{"formula": "C2/m Ni3Sn4(001) on Pnma SrHfO3(010)", "xc": "r2SCAN+rVV10", "remark": "this method failed a lab check: work of separation", "work of separation [J/m²]": 0.906}
{"formula": "interface between AlBe and amorphous zirconia", "xc": "r2SCAN with HSE06 band edges", "remark": "a learned potential made the glass; doubtful", "EF − Ev at the interface [eV]": 4.27}
{"formula": "P42/mnm RuO2(110) on R-3 Mo3Te4(10-11)", "xc": "r2SCAN+rVV10", "work of separation [J/m²]": 0.872, "minimum interfacial distance [Å]": 2.02, "work function difference (RuO2 minus Mo3Te4) [eV]": 0.429}
{"formula": "cubic silicon (100)/monoclinic Bi2Se3O10 (100) heterostructure", "xc": "r2SCAN+rVV10 with HSE06 band edges", "valence band offset of Si with respect to Bi2Se3O10 [eV]": 3.02, "conduction band offset of Si with respect to Bi2Se3O10 [eV]": -0.555}